Computed values

Q: What does HSE06@PBE give for HfZrSe4 [P-3m1] (+2.25% biaxial strain in the (0001) plane)?
A: The calculated band gap is 1.03 eV.